DFT results

Within transition-state theory on r²SCAN+rVV10, the reaction C6H5O* + H* → phenol at a full inhibitor layer of phenol (bound by phenol + OH* → C6H5O* + H2O; 3.6 per nm²) on amorphous Al2O3 with 7.2 OH per nm² (1.11 nm² cell) (remark: this method missed its lab check on layers' densities and losses; one patch of a glass that a learned potential made; the slab has a lower form) is found to have an Arrhenius parameter E<sub>a</sub> for the forward rate constant at 250 °C of 0.44 eV, a forward Arrhenius parameter lg(A/s⁻¹) at 250 °C of 12.5, a log10[k₊ (s⁻¹)] for the forward reaction at 250 °C of 8.2, a lg(k<sub>rev</sub>/s⁻¹), T = 250 °C of 11.2, an activation energy from the local Arrhenius slope for gaseous product desorption at 250 °C of 0.77 eV and a log₁₀ of the Arrhenius prefactor for desorption of the gaseous reaction product, in s⁻¹, at 250 °C of 17.6.

Within transition-state theory on r²SCAN+rVV10, the reaction C4H11O3Si* + H* → C4H10 + H2O3Si* at a full inhibitor layer of butyltrihydroxysilane (bound by Si(nBu)(OH)3 + NH2* → SiC4H11O3* + NH3; 3.4 per nm²) on amorphous Si3N4 with 4.3 NH2 and 4.3 NH per nm² (1.16 nm² cell) (remark: this method missed its lab check on layers' densities and losses; its edge-sharing tetrahedra may be unusually reactive; one patch of a glass that a learned potential made; the slab has a lower form) is found to have an Arrhenius parameter E<sub>a</sub> for the forward rate constant at 250 °C of 2.93 eV, a forward Arrhenius parameter lg(A/s⁻¹) at 250 °C of 12.3, a log10[k₊ (s⁻¹)] for the forward reaction at 250 °C of -15.9 and a lg(k<sub>rev</sub>/s⁻¹), T = 250 °C of -19.7.

Within transition-state theory on HSE06-D3(BJ)//r²SCAN+rVV10, the reaction C2F3O2* + H* → CF3COOH at a full inhibitor layer of CF3COOH (bound by CF3COOH + OH* → C2O2F3* + H2O; 3.4 per nm²) on a-SiO<sub>2</sub> with a surface OH coverage of 4.1 per nm² (1.45 nm² supercell) (remark: r2SCAN+rVV10 missed its lab check on layers' densities and losses; a lower path may exist; one patch of a glass that a learned potential made; the products lie above the transition state; the slab has a lower form) is found to have an Arrhenius parameter E<sub>a</sub> for the forward rate constant at 250 °C of 0.59 eV and a log10[k₊ (s⁻¹)] for the forward reaction at 250 °C of 6.5.